According to DFT-r2SCAN, Bi₂(SO₄)(TeO₃)₂ [C2/c, no. 15] has a square root of the per-axis mean-square displacement (MSD) of Bi at 0 K of 0.035 Å, a square root of the per-axis mean-square displacement (MSD) of Te at 0 K of 0.036 Å, a square root of the per-axis mean-square displacement (MSD) of S at 0 K of 0.046 Å and a square root of the per-axis mean-square displacement (MSD) of O at 0 K of 0.068 Å. According to r2SCAN+rVV10, InAlAs2 [R3m] has a square root of the per-axis mean-square displacement (MSD) of In at 0 K of 0.041 Å, a square root of the per-axis mean-square displacement (MSD) of Al at 0 K of 0.053 Å and a square root of the per-axis mean-square displacement (MSD) of As at 0 K of 0.042 Å. At the r2SCAN+rVV10 level, InGa₇Sb₈ [F-43m, no. 216] shows a square root of the per-axis mean-square displacement (MSD) of In at 0 K of 0.042 Å, a square root of the per-axis mean-square displacement (MSD) of Ga at 0 K of 0.046 Å and a square root of the per-axis mean-square displacement (MSD) of Sb at 0 K of 0.039 Å. According to DFT-r2SCAN, Sn(PO₄)F [Pnma, no. 62] has a square root of the per-axis mean-square displacement (MSD) of Sn at 0 K of 0.032 Å, a square root of the per-axis mean-square displacement (MSD) of P at 0 K of 0.040 Å, a square root of the per-axis mean-square displacement (MSD) of O at 0 K of 0.061 Å and a square root of the per-axis mean-square displacement (MSD) of F at 0 K of 0.062 Å. At the r2SCAN+U level, NaTl2CrF6 [Fm-3m] shows a square root of the per-axis mean-square displacement (MSD) of Na at 0 K of 0.063 Å, a square root of the per-axis mean-square displacement (MSD) of Tl at 0 K of 0.043 Å, a square root of the per-axis mean-square displacement (MSD) of Cr at 0 K of 0.041 Å and a square root of the per-axis mean-square displacement (MSD) of F at 0 K of 0.070 Å. At the DFT-r2SCAN level, Cs₂AsOF₅ [I4mm, no. 107] shows a square root of the per-axis mean-square displacement (MSD) of Cs at 0 K of 0.050 Å, a square root of the per-axis mean-square displacement (MSD) of As at 0 K of 0.045 Å, a square root of the per-axis mean-square displacement (MSD) of O at 0 K of 0.070 Å and a square root of the per-axis mean-square displacement (MSD) of F at 0 K of 0.073 Å. According to DFT-r2SCAN, Ta₂AlC MAX phase has a square root of the per-axis mean-square displacement (MSD) of Ta at 0 K of 0.026 Å, a square root of the per-axis mean-square displacement (MSD) of Al at 0 K of 0.051 Å and a square root of the per-axis mean-square displacement (MSD) of C at 0 K of 0.048 Å. According to r2SCAN+U, MgMnTeO₆ [P312, no. 149] has a square root of the per-axis mean-square displacement (MSD) of Mg at 0 K of 0.054 Å, a square root of the per-axis mean-square displacement (MSD) of Mn at 0 K of 0.034 Å, a square root of the per-axis mean-square displacement (MSD) of Te at 0 K of 0.028 Å and a square root of the per-axis mean-square displacement (MSD) of O at 0 K of 0.051 Å. According to DFT-r2SCAN, BaAu [Pnma, no. 62] has a square root of the per-axis mean-square displacement (MSD) of Ba at 0 K of 0.044 Å and a square root of the per-axis mean-square displacement (MSD) of Au at 0 K of 0.043 Å. According to r2SCAN+U, YVF₇ [P2₁/c, no. 14] has a square root of the per-axis mean-square displacement (MSD) of Y at 0 K of 0.036 Å, a square root of the per-axis mean-square displacement (MSD) of V at 0 K of 0.038 Å and a square root of the per-axis mean-square displacement (MSD) of F at 0 K of 0.066 Å. According to DFT-r2SCAN, Pb2(SeO4)F2 [C2/c] has a square root of the per-axis mean-square displacement (MSD) of Pb at 0 K of 0.038 Å, a square root of the per-axis mean-square displacement (MSD) of Se at 0 K of 0.040 Å, a square root of the per-axis mean-square displacement (MSD) of O at 0 K of 0.068 Å and a square root of the per-axis mean-square displacement (MSD) of F at 0 K of 0.073 Å. According to DFT-r2SCAN, orthorhombic TaNi₃ has a square root of the per-axis mean-square displacement (MSD) of Ta at 0 K of 0.028 Å and a square root of the per-axis mean-square displacement (MSD) of Ni at 0 K of 0.039 Å.